Calculated properties

1. a Si dangling bond (backed by two Si and one O) with added F near the interface of SiO2 on Si(001), 1.3 Å into the Si from interface 1: r²SCAN (remark: one site in one model; shallow levels aren't counted; a lower structure may be missing) q for all EF within the Si band gap 0.00 e
2. SiI3CH3* → CH3* + SiI3* on Si-terminated PtSi(011) (b < a < c): rev-vdW-DF2 (remark: not checked against measurements; a pose with a barely broken bond is lower) energy of reaction with all species adsorbed separately -1.42 eV
3. Sn(NMe2)4 adsorbed on bare Mo(110), coverage 0.89 per nm², intact: r2SCAN+rVV10 (remark: at best metastable, as a reacted form is lower in r2SCAN+rVV10) total Bader charge summed over the adsorbate atoms, net of nuclear charge -0.90 e, change in work function on adsorption (ΔΦ) -1.02 eV
4. the aqueous equilibrium [VO(H2O)5]²⁺ + Cl⁻ ⇌ [VOCl(H2O)4]⁺ + H2O: ωB97M-V/SMD//B3LYP-D4 with no outer waters (remark: this method missed its lab check; the method's mean absolute error on like measurements is 8.1 log units) base-10 logarithm of the binding constant K at 25 °C 9.7, standard Gibbs free energy change for the reaction at 25 °C -55.1 kJ/mol
5. amorphous In-Ga-O with In:Ga = 1:1, Ga atom (bonded to 5 O; 3.96 Å from the defect) at interstitial H (charge -1; as H on metal; nearest metals Ga at 1.7 Å, In at 2.0 Å, In at 2.7 Å, Ga at 3.0 Å and In at 3.6 Å): r²SCAN (remark: such values missed their lab check; a learned potential made the glass; usually not the lowest form at this charge) ⁷¹Ga quadrupole coupling C_Q (eQV_zz/h) 19.4 MHz, quadrupole asymmetry parameter η 0.50
6. Ti3Si (P4_2/n): rev-vdW-DF2 V/N 16.1 Å³/atom
7. porous low-k organosilicate glass (SiCOH) with two methyl groups per three Si atoms (simulated as Si27C18O45H54), reaction Si-CH3 + HCl → Si-Cl + CH4 of one molecule with one Si-CH3 bond, mean over 3 typical bonds: rev-vdW-DF2 on r2SCAN+rVV10 geometries (remark: barely checked against measurements; the glass is a bond-switching model; probably about 0.2 eV too low, to judge by coupled cluster on molecules) TS energy (relative to the isolated molecule and bare glass) 1.65 eV, ΔE‡ relative to the molecule's lowest minimum beside the bond 2.00 eV
8. m-ZrO2 (space group P21/c) with substitutional Y at 12.5% and Ge at 6.25% of cation sites plus charge-compensating vacancies at 3.12% of O sites, stress-free, one quasi-random Zr26Y4Ge2O62 cell: r2SCAN+rVV10 ρ 5.650 g cm⁻³, effective polar phonon frequency 340 cm^-1
9. tetragonal (P42/nmc) ZrO2 with Nb on 3.12% of the cation sites and N on 1.56% of the anion sites, stress-free, one quasi-random Zr31NbO63N cell: r2SCAN+rVV10 CN_eff(Nb) 4.4, mean interatomic distance from Nb to its bonded neighbors 1.953 Å, CN_eff(Zr) 6.7, mean interatomic distance from Zr to its bonded neighbors 2.155 Å, CN_eff(O) 3.3, mean interatomic distance from O to its bonded neighbors 2.151 Å
10. bixbyite In2O3, Sb replacing In (Sb_In), S6-symmetric In site, charge +2, no free-carrier scattering, 1e20 defects/cm³: HSE06 (partly with r2SCAN force constants) + T-matrix and Boltzmann transport (remark: the same calculation in r2SCAN missed its lab check on dopants that give free carriers; the defect's scattering is probably a little low) relative reduction in κph (300 K) 4.4 %, additional thermal resistivity at 300 K 3.6 m K/kW
11. isolated Pd adatom on single-layer MoS2: r2SCAN+rVV10 (remark: this method missed its lab check on barriers) hopping barrier along the easiest diffusion direction 0.421 eV
12. an extra Ru atom in amorphous In2O3, mean over cells' lowest sites: PBEsol on r2SCAN geometries (remark: not checked against measurements; a learned potential made the glass; charge or spin leaves the guest in some cells; inside a band) ε(1−/0) − Ev 2.56 eV